We ran r²SCAN on NaBrF₆ in R-3, rhombohedral and found that its mean electron mass is 9.80 m_e.
We ran r²SCAN on Fr₂B₁₂H₁₂ in Fm-3, cubic and found that its mean electron mass is 0.54 m_e.
When PbTe5O11 in C2/c is calculated with r²SCAN, the mean electron mass is 3.10 m_e.
We ran r²SCAN on Cs₂LiTlF₆ in Fm-3m, cubic and found that its mean electron mass is 0.96 m_e.
When Cs₂SbH in Pnma, orthorhombic is calculated with r2SCAN+rVV10, the mean electron mass is 0.36 m_e.
When C₁₅H₁₅NO₃S in P-1, triclinic is calculated with r2SCAN+rVV10, the mean electron mass is 6.60 m_e.
When NbS3-I in P-1 is calculated with r2SCAN+rVV10, the mean electron mass is 0.61 m_e.
When C6H10BF4N3O2 in P21 is calculated with r2SCAN+rVV10, the mean electron mass is 19.00 m_e.
We ran r2SCAN+rVV10 on TlGeAsO₄ in P2₁/m, monoclinic and found that its mean electron mass is 0.65 m_e.
When ZnMnSn2O6 in R3 is calculated with r2SCAN+U, the mean electron mass is 0.26 m_e.
When KAl₂Br₇ in P2₁/c, monoclinic is calculated with r2SCAN+rVV10, the mean electron mass is 0.43 m_e.
We ran r2SCAN+rVV10 on Cs₂PdI₂Cl₂ in Pmm2, orthorhombic and found that its mean electron mass is 0.96 m_e.
We ran r2SCAN+rVV10 on Cs₂PbCeSe₄ in P2/m, monoclinic and found that its mean electron mass is 21.00 m_e.
When BiGeTe3 in P-31m is calculated with HSE06 + SOC, the mean electron mass is 0.07 m_e.
When Tl₃AgCr₄O₁₄ in C2/c, monoclinic is calculated with r²SCAN, the mean electron mass is 9.80 m_e.
We ran r2SCAN+rVV10 on Ag₂HgGeTe₂S₂ in C2, monoclinic and found that its mean electron mass is 0.12 m_e.